DFT results

Compound & Case & Functional & Remark & Core-level O 1s binding-energy shift (relative to its element's mean in the defect-free film, mean over the 4 sites where it's bonded to 1 In, 1 Ga and 2 Zn) [eV] \\
\hline
a-InGaZnO4 (low density, 5.53 g/cc) & O atom (of those within 4 Å) whose 1s level changes most at an O vacancy (charge +2) & HSE06 ΔSCF on r2SCAN geometries & not checked against measurements; a learned potential made the glass; without the cell's charged background, about 0.2 eV higher per unit of positive charge; some sites include a lasting rearrangement of the glass & 0.45 \\